AgPtW in P4/nmm, (001) in-plane biaxial strain of -2.4%; r²SCAN; ε_⊥ (normal to the (001) plane) 2.675 %
HgZnBe₂S₄ in P4̄2m, (001) in-plane biaxial strain of +0.5%; r²SCAN; ε_⊥ (normal to the (001) plane) -0.523 %
NiFePt₂Ca₄N₂ in I4/mmm, (001) in-plane biaxial strain of -1.6%; r²SCAN; ε_⊥ (normal to the (001) plane) 1.077 %
ordered Sn₀.₂₅Si₀.₂₅Ge₀.₅ in P4̄m2, (001) in-plane biaxial strain of -0.75%; r²SCAN; ε_⊥ (normal to the (001) plane) 0.552 %
Cu₂PdCoN in P4/mmm, (001) in-plane biaxial strain of -4.5%; r²SCAN (remark: doubtful: the cells may be in different spin or electronic states, so their differences needn't come from the stated change); ε_⊥ (normal to the (001) plane) 4.662 %
ordered Mg₀.₄Zn₀.₆O in I4̄m2, (001) in-plane biaxial strain of -1%; r²SCAN; ε_⊥ (normal to the (001) plane) 1.443 %
Hg₃BeS₄ in I4̄2m, (001) in-plane biaxial strain of -1%; HSE06; ε_⊥ (normal to the (001) plane) 1.296 %
Al5P4Sb in I-4, -3% biaxial strain in the (001) plane; r²SCAN; ε_⊥ (normal to the (001) plane) 2.796 %
In₂Te₅ in I4/m, (001) in-plane biaxial strain of -4.5%; r²SCAN; ε_⊥ (normal to the (001) plane) 1.428 %
ordered Mg₀.₅Hg₀.₅Se in P4̄m2, (001) in-plane biaxial strain of +2.4%; r²SCAN; ε_⊥ (normal to the (001) plane) -3.736 %
ZnPt₂Au in I4̄m2, (001) in-plane biaxial strain of -2%; r²SCAN; ε_⊥ (normal to the (001) plane) 3.070 %
Pt₄Cu in I4/m, (001) in-plane biaxial strain of +0.8%; r²SCAN; ε_⊥ (normal to the (001) plane) -1.227 %
YMg₂Si₂ in P4/mmm, (001) in-plane biaxial strain of -1.6%; r²SCAN; ε_⊥ (normal to the (001) plane) 0.535 %
AuAg3 in I4/mmm, -3% biaxial strain in the (001) plane; r²SCAN; ε_⊥ (normal to the (001) plane) 4.418 %
GaAl2BN4 in I-4, -2% biaxial strain in the (001) plane; PBEsol; ε_⊥ (normal to the (001) plane) 1.999 %
Al₂InN₃ in I4̄m2, (001) in-plane biaxial strain of -0.5%; r²SCAN; ε_⊥ (normal to the (001) plane) 0.587 %